Simulation summary

crystal; space group; case; theory; remark; result
MoIn26P27; F-43m; -; r2SCAN+rVV10; -; net magnetization 0.06 Bohr magnetons per atom
YRh₃Be; No. 221; -; r²SCAN; -; net magnetization 0.00 Bohr magnetons per atom
Ni12Pd4B; Im-3m; (111) surface; r²SCAN; on the B side of (111), O next to B, H to B and Ni; "E_a(H₂O* dissociation, r2SCAN) 0.30 eV; transition-state (TS) energy for H₂O splitting at the r2SCAN level -0.32 eV"
KMnW₂O₈; No. 2; -; r2SCAN+U; the magnetic order is undecided; net magnetization 0.33 Bohr magnetons per atom
SrTb3Sc2Mg2Ge4H3; P4/nmm; -; r2SCAN, for its lowest face; -; "surface energy 0.33 J/m2; work function Φ 1.79 eV"
ScHfZr2N4; R-3m; -; r²SCAN; -; volume per atom 11.8 Å3/atom
La2PS; R-3m; -; r²SCAN; -; "ρ 5.29 g/cc; decomposition energy ΔE_d (compound minus competing phases) -4 meV/atom; cohesive energy per atom 5.74 eV/atom; total DOS at the Fermi energy 0.37 per eV per atom"
TiW₂O₅(PO₄)₂; No. 4; -; r2SCAN+U; -; "ρ 4.67 g/cc; decomposition energy ΔE_d (compound minus competing phases) 62 meV/atom"
PmCdF₅; No. 2; -; HSE06; 4f levels left out; "calculated minimum direct band gap 6.26 eV; calculated band gap including spin-orbit coupling 6.16 eV"
Pd5Tl3; C2/c; (110) surface; r²SCAN; -; work function 4.18 eV
Li₂CaO₂; No. 164; -; r²SCAN; -; volume per atom 10.4 Å3/atom
In₃GaO₆; No. 148; -; r2SCAN for the defects, against the other code's G0W0 band edges; -; "Fermi-level limit for hole doping measured upward from the one-shot GW valence band top 1.47 eV; depth of the n-type pinning level below the G₀W₀ quasiparticle CBM -1.84 eV"